First-principles data

compound & system & theory & remark & result \\
\hline
amorphous In-Ga mixed oxide with a molar In-to-Ga ratio of 1:5 & O atom (bonded to 3 Ga; 3.83 Å from the defect) at an O vacancy (charge +2; the missing O was bonded to 3 Ga; nearest metals Ga at 2.0 Å, Ga at 2.2 Å, Ga at 2.3 Å, Ga at 3.2 Å and Ga at 3.9 Å) & DFT (r2SCAN) & such values missed their lab check; a learned potential made the glass & ¹⁷O QCC (C_Q) 5.20 MHz; asymmetry parameter η of the electric field gradient tensor 0.20 \\
single Nb-for-W substitution in a freestanding 2H-WS2 monolayer strained in plane to ε_xx = ε_yy = +4% & - & r2SCAN+rVV10 & not checked against measurements & neutral formation energy from bcc Nb and bcc W -1.34 eV \\
N_Te point defect in suspended monolayer 2H-WTe2 & - & r2SCAN+rVV10 & such values missed their lab check & donor level (+/0) above E_v -0.22 eV; donor level (+/0) below E_c 1.39 eV; (+1/0) transition level referenced to vacuum -5.10 eV; acceptor level (0/-) above E_v 0.52 eV; acceptor level (0/-) below E_c 0.65 eV; (0/-1) transition level referenced to vacuum -4.35 eV \\
single V atom on suspended 1H-MoS2 monolayer with a 21.8° 5-7 tilt grain boundary having S-S bonds & - & r2SCAN+rVV10 & not checked against measurements; leaving the opening costs more & penetration barrier through the sheet from the most stable site 2.06 eV \\
OH-terminated α-cristobalite SiO2(101) with 4.9 single Si-OH groups per nm² & band of the Si-O stretch of OH bonded to Si (mixed with the motion of the slab's own bonds; one mode per cell) at the reacting site after the step O-HfCl3* + NH3 → O-HfCl2(NH2)* + HCl (earlier: HfCl4 binds at O-H and loses Cl as HCl), 1.6 nm² supercell & DFT (PBEsol) & the product may have lower forms & bond length averaged over the stretching bonds 1.618 Å \\
monoclinic (P21/c) HfO2 with Ba on 3.12% of the cation sites and compensating vacancies on 1.56% of the O sites & clamped to the polar phase's (001) plane at -3% biaxial strain, in its own lowest orientation, one quasi-random Hf31BaO63 cell & r2SCAN+rVV10 & - & crystal volume per cation-sublattice site 33.10 Å^3; σ_in-plane, mean (+ tensile, − compressive) -14.1 GPa \\
Al(N(CH3)2)2(2,4-pentanedionate) adsorbed on a (111)-oriented Al3Sc substrate with a mixed Al/Sc terminating layer & acac: acetylacetonate & rev-vdW-DF2 & - & longest Al-O bond length in the adsorbate 1.83 Å; longest C-O bond length in the adsorbate 1.46 Å; longest Al-N bond length in the adsorbate 1.89 Å; longest C-N bond length in the adsorbate 1.49 Å \\
organosilicate glass (SiCOH) with two methyl groups to three Si (modelled as Si27C18O45H54) & reaction Si-O + CH3OH → Si-OCH3 + H-O of one molecule with one Si-O bond, at one 1.63 Å bond picked for a low transition state and for a low product, with the attacked Si bonded to 4 O, and the leaving O to 2 Si at an angle of 126° to the bond & r2SCAN+rVV10 & not checked against measurements; the glass is a bond-switching model & energy of the unreacted molecule adjacent to the bond vs. the isolated molecule and guest-free glass -0.58 eV \\
amorphous TiO2 with 4.1 OH per 100 Å² of surface & HfCl4 adsorbed on a full inhibitor layer of pyridine (bound by pyridine + H* → C5H6N*; 1.4 per nm²), less one molecule per cell,, 1.46 nm² surface unit cell & r2SCAN+rVV10 & not checked against measurements; one patch of a glass that a learned potential made & molecular adsorption energy (negative if bound) -2.40 eV \\
reaction Mo((CH3)3CN)(N(CH3)2)* → Mo((CH3)3CN)* + N(CH3)2* on Mo(111) & - & RPBE//rev-vdW-DF2 & this method puts whole depositions too far uphill & reaction energy for separately adsorbed reactants and products 0.51 eV \\
bare Mo(110) versus amorphous SiO2 with 4.1 OH per nm² & initial uptake of Mo(CO)6 after the inhibitor C6H6 (100 Pa; a layer with a one-molecule gap in each cell wherever it stays), precursor at 10 Pa & transition-state theory on optB88-vdW//r2SCAN+rVV10 (no better than guessing on published processes) & r2SCAN+rVV10 missed its lab check on sticking probabilities; first steps on ideal surfaces, not a film's selectivity; one patch of a glass that a learned potential made; the slab has a lower form; this approach missed its lab check on selectivity; uptake on Mo(110) may be too high & log10 of the ratio of the uptake rate on Mo(110) to that on SiO2 at 150 °C 7.1; log10 of the ratio of the uptake rate on Mo(110) to that on SiO2 at 250 °C 6.6; log10 of the ratio of the uptake rate on Mo(110) to that on SiO2 at 350 °C 6.2 \\
aqueous cleavage of the B-N bond of B(OH)2-NHB(NH2)2 (a cluster model of boron nitride) by F⁻ & explicit solvation by 3 further H2O, 1 mol dm⁻³ etchant, by an associative mechanism & r2SCAN-D4/SMD//B3LYP-D4 & this method missed its lab check & Gibbs free energy barrier at 25 °C (largest rise from the reactants or any preceding minimum) 62.2 kJ mol⁻¹; log10(k_Eyring/s⁻¹) per bond at 25 °C with 1 mol/L etchant 1.9 \\